Calculated properties

1. amorphous InGaZnO4 cooled from the melt at 270 K/ps, O atom (neighbours Zn at 1.91 Å (which has 4 O), Zn at 1.95 Å (3 O), Zn at 2.05 Å (4 O), In at 2.23 Å (5 O); 2.68 Å from the defect) at an O vacancy (charge 0; the missing O was bonded to 2 In, 1 Ga and 1 Zn; nearest metals Ga at 1.6 Å, In at 1.9 Å, Zn at 2.0 Å, In at 2.3 Å and In at 3.6 Å), broadening of 1 eV, energy axis shifted so the ZnO peak matches experiment: r²SCAN with half a core hole (remark: such values missed their lab check; a learned potential made the glass) O K-edge absorption onset at a cross section of 0.25 Mb 531.89 eV, E_centroid (O K-edge XAS, 528–548 eV) 538.52 eV, O K-edge XAS peak position (1st of 2 peaks) 535.4 eV, E_peak (O K-edge XAS, 2nd of 2 peaks) 546.1 eV